indium zinc oxide (amorphous, 1 In per 5 Zn), O atom (neighbours Zn at 1.96 Å (which has 4 O), Zn at 1.99 Å (4 O), Zn at 2.00 Å (4 O), In at 2.12 Å (5 O)), sample 5, generated by quenching, no defect introduced, smeared by 1 eV, energy axis anchored to the peak position measured for ZnO by LAK with a full core hole on r2SCAN geometries (remark: not checked against measurements; a learned potential made the glass) => cross section at the 1st of 2 maxima in the O K-edge NEXAFS spectrum 0.80 Mb, σ_abs at O K-edge peak 2 of 2 0.76 Mb
gallium zinc oxide (amorphous, 1 Ga per 2 Zn), mean spectrum of 8 random O atoms, sample 2, generated by quenching, no defect introduced, smeared by 1 eV, energy axis anchored to the peak position measured for ZnO by r2SCAN with half a core hole (remark: not checked against measurements; a learned potential made the glass) => X-ray absorption cross section at the single peak of the oxygen K edge 1.17 Mb
a-InGaZnO (In:Ga:Zn = 1:4:1), O atom (neighbours Ga at 1.85 Å (which has 4 O), Ga at 1.98 Å (5 O), In at 2.20 Å (6 O), Zn at 2.24 Å (5 O)), sample 3, generated by quenching, no defect introduced, smeared by 1 eV, energy axis anchored to the peak position measured for ZnO by r2SCAN with half a core hole (remark: not checked against measurements; a learned potential made the glass) => cross section at the 1st of 3 maxima in the O K-edge NEXAFS spectrum 1.33 Mb, σ_abs at O K-edge peak 2 of 3 1.10 Mb, σ_abs at the 3rd of 3 O K-edge peaks 0.41 Mb
indium zinc oxide (amorphous, 2 In per 1 Zn), O atom (neighbours In at 2.11 Å (which has 5 O), In at 2.17 Å (6 O), In at 2.26 Å (5 O), Zn at 2.27 Å (5 O)), sample 5, generated by quenching, no defect introduced, smeared by 1 eV, energy axis anchored to the peak position measured for ZnO by r2SCAN with a full core hole (remark: not checked against measurements; a learned potential made the glass) => cross section at the 1st of 2 maxima in the O K-edge NEXAFS spectrum 0.98 Mb, σ_abs at O K-edge peak 2 of 2 0.84 Mb
a-InGaZnO (In:Ga:Zn = 2:1:3), O atom (neighbours Zn at 1.94 Å (which has 4 O), Zn at 1.94 Å (5 O), Zn at 2.10 Å (4 O), In at 2.19 Å (6 O)), sample 6, generated by quenching, no defect introduced, smeared by 1 eV, energy axis anchored to the peak position measured for ZnO by LAK with a full core hole on r2SCAN geometries (remark: not checked against measurements; a learned potential made the glass) => cross section at the 1st of 2 maxima in the O K-edge NEXAFS spectrum 0.75 Mb, σ_abs at O K-edge peak 2 of 2 1.08 Mb
amorphous In-Ga-Zn oxide (In:Ga:Zn = 3:2:1), O atom (neighbours Ga at 1.88 Å (which has 6 O), In at 2.19 Å (6 O), In at 2.20 Å (6 O)), defect-free, quenched sample 5, 1 eV broadening, energy scale calibrated to ZnO's measured peak by LAK with a full core hole on r2SCAN geometries (remark: not checked against measurements; a learned potential made the glass) => cross section at the 1st of 2 maxima in the O K-edge NEXAFS spectrum 1.05 Mb, σ_abs at O K-edge peak 2 of 2 0.91 Mb
gallium zinc oxide (amorphous, 2 Ga per 1 Zn), O atom (neighbours Ga at 1.86 Å (which has 4 O), Ga at 1.87 Å (4 O), Ga at 1.88 Å (4 O)), sample 8, generated by quenching, no defect introduced, smeared by 1 eV, energy axis anchored to the peak position measured for ZnO by LAK with a full core hole on r2SCAN geometries (remark: not checked against measurements; a learned potential made the glass) => cross section at the 1st of 2 maxima in the O K-edge NEXAFS spectrum 1.15 Mb, σ_abs at O K-edge peak 2 of 2 0.41 Mb
amorphous Ga-Zn oxide (Ga:Zn = 1:1), O atom (of a hydroxyl; neighbours Zn at 1.91 Å (which has 4 O), Zn at 1.99 Å (4 O), Ga at 2.35 Å (5 O); H at 0.993 Å; 0.99 Å from the defect) at interstitial H (charge +1; as a hydroxyl; nearest metals Zn at 2.2 Å, Zn at 2.5 Å, Ga at 2.7 Å, Zn at 2.7 Å and Ga at 2.8 Å), 1 eV broadening, energy scale calibrated to ZnO's measured peak by LAK with a full core hole on r2SCAN geometries (remark: not checked against measurements; a learned potential made the glass; includes a lasting rearrangement of the glass) => cross section at the 1st of 2 maxima in the O K-edge NEXAFS spectrum 0.83 Mb, σ_abs at O K-edge peak 2 of 2 1.16 Mb
amorphous In-Ga-Zn oxide (In:Ga:Zn = 1:3:2), O atom (neighbours Ga at 1.92 Å (which has 4 O), Ga at 2.02 Å (4 O), Zn at 2.04 Å (4 O), Zn at 2.14 Å (4 O)), defect-free, quenched sample 8, 1 eV broadening, energy scale calibrated to ZnO's measured peak by r2SCAN with a full core hole (remark: not checked against measurements; a learned potential made the glass) => cross section at the 1st of 2 maxima in the O K-edge NEXAFS spectrum 1.73 Mb, σ_abs at O K-edge peak 2 of 2 0.41 Mb
a-InGaZnO (In:Ga:Zn = 2:3:1), O atom (neighbours Ga at 1.85 Å (which has 4 O), In at 2.09 Å (5 O), In at 2.14 Å (4 O); 2.57 Å from the defect) at an O vacancy (charge +2; the missing O was bonded to 3 In; nearest metals In at 2.2 Å, In at 2.4 Å, In at 2.7 Å, Ga at 2.8 Å and Zn at 3.3 Å), broadened by 1 eV, energy scale aligned to the experimental peak of ZnO by LAK with a full core hole on r2SCAN geometries (remark: not checked against measurements; a learned potential made the glass) => cross section at the 1st of 4 maxima in the O K-edge NEXAFS spectrum 1.03 Mb, σ_abs at O K-edge peak 2 of 4 0.81 Mb, σ_abs at the 3rd of 4 O K-edge peaks 0.80 Mb, photoabsorption cross-section σ at O K-edge peak 4 of 4 0.58 Mb
indium gallium oxide (amorphous, 1 In per 2 Ga), O atom (of a hydroxyl; neighbours Ga at 2.00 Å (which has 5 O), In at 2.19 Å (5 O), In at 2.40 Å (6 O); H at 0.986 Å; 0.99 Å from the defect) at interstitial H (charge +1; as a hydroxyl; nearest metals Ga at 2.5 Å, In at 2.6 Å, Ga at 2.6 Å, In at 2.7 Å and In at 2.9 Å), broadened by 1 eV, energy scale aligned to the experimental peak of ZnO by r2SCAN with a full core hole (remark: not checked against measurements; a learned potential made the glass) => cross section at the 1st of 2 maxima in the O K-edge NEXAFS spectrum 0.84 Mb, σ_abs at O K-edge peak 2 of 2 1.45 Mb
a-InGaZnO (In:Ga:Zn = 4:2:3), O atom (neighbours Ga at 1.90 Å (which has 4 O), Zn at 1.96 Å (4 O), In at 2.13 Å (5 O), Zn at 2.14 Å (4 O); 2.1 Å from the defect) at an O vacancy (charge +2; the missing O was bonded to 1 Ga and 2 Zn; nearest metals Zn at 2.0 Å, Ga at 2.1 Å, Zn at 2.3 Å, In at 3.5 Å and Ga at 3.6 Å), broadened by 1 eV, energy scale aligned to the experimental peak of ZnO by r2SCAN with a full core hole (remark: not checked against measurements; a learned potential made the glass) => cross section at the 1st of 3 maxima in the O K-edge NEXAFS spectrum 1.23 Mb, σ_abs at O K-edge peak 2 of 3 0.64 Mb, σ_abs at the 3rd of 3 O K-edge peaks 0.57 Mb